Computed values

rhombohedral Ag2HfO6Te (R3) | r2SCAN meta-GGA | nearest neighbours (Te–O): 1.93 Å | nearest neighbours (Hf–O): 2.06 Å | nearest neighbours (Ag–O): 2.39 Å
Mg3HfCo8 (R3m) | r2SCAN meta-GGA | nearest neighbours (Co–Co): 2.40 Å | nearest neighbours (Mg–Co): 2.79 Å | nearest neighbours (Hf–Co): 2.83 Å